DFT results

bare GaN(10-10), C atom (bonded to 3 H and C) of intact adsorbed Pt(MeCp)Me3, coverage 1.01 per nm² / r2SCAN on r2SCAN+rVV10 geometries (remark: partly dissociated, with a bond stretched by over 18%; at best metastable, as a reacted form is lower) / C Bader charge (ground state): -0.01 e / C Bader charge (core-hole state, incl. hole charge): -1.16 e / ΔN_Bader of the adsorbate (core-hole state minus ground state, overestimates charge transfer): 0.18